Simulation summary

Formula, System, Method, Remark, Result
a Si vacancy near the interface of SiO2 on Si(110), "6.7 Å into the Si from interface 1, at a site bonded to 4 Si", HISS, one site in one model; a nearby site is lower; a lower state of another sort isn't counted; the same calculation in HSE06 missed its lab check, "trap energy ET − EV for the -1/-2 transition, referenced to the Si valence band 1.32 eV"
a Si dangling bond (backed by two Si and one O) near the interface of HfSiO4 on Si(001), "0.6 Å into the Si from interface 2, the lower (001) face of Si against HfSiO4", r²SCAN, one site in one model; one charge is only metastable; a nearby site is lower; a lower state of another sort isn't counted; the same calculation in HSE06 failed its lab check, "trap energy ET − EV for the 0/-1 transition, referenced to the Si valence band 0.89 eV"
N vacancy with added 2 H near the interface of Si3N4 on Si(001), "d_int = 0.1 Å (in Si, from interface #1)", HSE06, one site in one model; this method missed its lab check, "trap energy ET − EV for the +1/0 transition, referenced to the Si valence band 0.49 eV"